Computed values

We ran r2SCAN+rVV10 with HSE06 band edges on a tetragonal W2B(211) contact to cubic GeTe(100) (remark: this method failed a lab check: a barrier's change between two metals on one substrate) and found that its Schottky barrier to the conduction band is 0.168 eV and its Schottky barrier to the valence band is 0.113 eV.
We ran r2SCAN+rVV10 on Cr(110)/CaZrO3(001) (remark: this method failed a lab check: a work of adhesion's change between two substrates) and found that its work of separation is 2.00 J m⁻², its Wad (capped at 2γ_metal) is 2.00 J m⁻² and its θc is 111 °.
When the orthorhombic K2Se3(110)/orthorhombic GeS(100) interface is calculated with r2SCAN+rVV10, the work of separation is 0.274 J m⁻², the shortest distance across the interface is 3.00 angstrom and the interface dipole Δ is -0.630 eV.
When GaInCuAgTe4 [I-4] is calculated with r2SCAN, the shear elastic modulus is 20 GPa and the elastic modulus is 52 GPa.
We ran r2SCAN on Ta3Co in contact with a-ZrO2 (remark: a learned potential made the glass; this method failed a lab check: effective work function on HfO₂) and found that its effective workfunction Φ_eff is 4.01 eV.
We ran r2SCAN+rVV10 on the orthorhombic La3TaO7(100)/cubic CaO(100) interface and found that its work of separation is 0.845 J m⁻², its shortest distance across the interface is 2.38 angstrom and its interface dipole Δ is -1.25 eV.
When the cubic ZrC(100)/tetragonal Nb5Ge3(110) interface is calculated with r2SCAN+rVV10, the work of separation is 2.81 J m⁻², the shortest distance across the interface is 2.14 angstrom and the work function of ZrC minus that of Nb5Ge3 is 0.186 eV.
We ran r2SCAN on CoV on amorphous ZrO2 (remark: a learned potential made the glass; this method failed a lab check: effective work function on HfO₂) and found that its effective workfunction Φ_eff is 4.11 eV.
We ran r2SCAN with HSE06 band edges on a film of Ir2Si on SiGe(001) and found that its Schottky barrier to the conduction band is 0.772 eV and its Schottky barrier to the valence band is 0.262 eV.
We ran r2SCAN+rVV10 with HSE06 band edges on P-3m1 AgScSe2(10-10) on R-3m Bi2Te3(0001) and found that its valence band offset Ev(AgScSe2) − Ev(Bi2Te3) is 0.0958 eV and its conduction band offset Ec(AgScSe2) − Ec(Bi2Te3) is 1.18 eV.
When a W(110) (Im-3m) contact to InSe(0001) (P-6m2) is calculated with r2SCAN+rVV10 with HSE06 band edges (remark: this method failed a lab check: a barrier's change between two metals on one substrate), the Schottky barrier to the conduction band is 0.792 eV and the Schottky barrier to the valence band is 0.310 eV.
We ran r2SCAN+rVV10 on the cubic Li(100)/cubic V3Sn(100) interface and found that its shortest distance across the interface is 2.58 angstrom.
When the orthorhombic OsAs2(010)/tetragonal Si3Ge(112) [diamond structure (110)] interface, fit 2 is calculated with r2SCAN+rVV10, the work of separation is 2.57 J m⁻², the shortest distance across the interface is 2.38 angstrom and the interface dipole Δ is -0.217 eV.
We ran r2SCAN on Cd5SeS4 [I-4] and found that its shear elastic modulus is 17 GPa and its elastic modulus is 46 GPa.
When the cubic ZnS(110)/orthorhombic LaFeO3(100) interface is calculated with r2SCAN+rVV10, the work of separation is 1.23 J m⁻², the shortest distance across the interface is 2.00 angstrom and the interface dipole Δ is 1.34 eV.
We ran r2SCAN+rVV10 with HSE06 band edges on Fm-3m HoAs(100) on Amm2 BaTiO3(100) (remark: this method failed a lab check: a barrier's change between two metals on one substrate; 4f levels left out) and found that its Schottky barrier to the conduction band is 0.345 eV and its Schottky barrier to the valence band is 3.17 eV.